First-principles data

monoclinic Cs3Te2S (space group C2/m, No. 12)
functional: r²SCAN+rVV10
ρ: 4.04 g/cc
energy relative to competing phases: 75 meV/atom
E_coh: 2.79 eV atom⁻¹

ZnInGeSb3 (space group Cm)
functional: r²SCAN+rVV10
ρ: 5.67 g/cc
energy relative to competing phases: 30 meV/atom
E_coh: 2.86 eV atom⁻¹
density of states at the Fermi level: 0.05 per eV per atom

C40 VSi2 (space group P6422)
functional: r2SCAN
ρ: 4.75 g/cc
energy relative to competing phases: -115 meV/atom
E_coh: 5.13 eV atom⁻¹
density of states at the Fermi level: 0.52 per eV per atom
measured: density 4.5 g/cm³ (hexagonal)

orthorhombic BaLa2MgO5 (space group Immm, No. 71)
functional: r²SCAN+rVV10
ρ: 6.22 g/cc
energy relative to competing phases: 15 meV/atom
E_coh: 6.34 eV atom⁻¹